Computed values

With r2SCAN meta-GGA, we obtain for FeCoP4 [P2/m] a mean atomic volume of 12.8 Å³ per atom.
With r2SCAN meta-GGA, we obtain for LiBe2AlSe4 [Pc] an enthalpy of formation of -1.07 eV per atom.